| formula | system | functional | remark | ΔE, separated reactants → adsorbed products, annealed surface [eV] |
|---|---|---|---|---|
| Cu₂O(100) with 5.6 bridging OH/nm² (model of native copper oxide) | reaction butanal → C4H7O* + H* (as an enolate), 1.43 nm² supercell | optB88-vdW//r²SCAN+rVV10 | not checked against measurements | -0.41 |